Computed values

PBE0-D3(BJ)/SMD//B3LYP-D4 predicts that the aqueous-phase reaction of Si(OH)₃-OH with water that breaks the Si–O bond (model with 3 extra explicit waters, reacting associatively in pure water) (remark: this method missed its lab check; the change with temperature is unreliable) has a log10 of the Eyring rate per bond in s⁻¹ (80 °C, in pure water) of -1.7 and a log10 of the Eyring rate per bond in s⁻¹ (160 °C, in pure water) of -0.8.
r2SCAN-D4/SMD//B3LYP-D4 predicts that the aqueous oxidation of the Si-H bond of SiH(SiH3)2-H (a cluster model of silicon) by H2O2 with HF (one-step oxidation mechanism, with 3 additional explicit waters, etchant as a preformed complex at 1 M) (remark: this method missed its lab check; the change with temperature is unreliable; B3LYP-D4 and ωB97M-V disagree, so the saddle may be misplaced) has a log10 of the Eyring rate per bond in s⁻¹ (80 °C, 1 mol/L of preassociated etchant) of -2.9.
PBE0-D3(BJ)/SMD//B3LYP-D4 predicts that the aqueous cleavage of the Si-N bond of Si(NH2)3-NHSi(NH2)3 (a cluster model of silicon nitride) by acid hydrolysis with H3O⁺ (3 further explicit waters, etchant at 1 mol/L, associative path) (remark: this method missed its lab check; the change with temperature is unreliable; probably overstates the barrier, as another protonated group would leave first; another path, with a much lower barrier, may be taken instead; ωB97M-V's Si-N barriers are far below those from measured etch rates) has a log10 of the Eyring rate per bond in s⁻¹ (80 °C, 1 mol/L of etchant) of 4.6 and a log10 of the Eyring rate per bond in s⁻¹ (160 °C, 1 mol/L of etchant) of 6.2.
LC-ωPBE-D3(BJ)/SMD//B3LYP-D4 predicts that the reaction of the F⁻ anion with Hf(OH)₃–OHf(OH)₃ (model compound for HfO₂) that cleaves the Hf–O linkage in water (no further explicit waters, etchant at 1 mol/L, a path on which the metal first binds the new group) (remark: this method missed its lab check; the change with temperature is unreliable; the metal has fewer neighbors than in many solids, so may react far more easily than its film; the metal may hold too few waters; with so few waters the separated reactants lie too high, so the etchant seems too reactive; ωB97M-V's barriers on metals are below measured ones; forms with a further bridge, which can be much lower, were left out) has a log10 of the Eyring rate per bond in s⁻¹ (80 °C, 1 mol/L of etchant) of -3.5.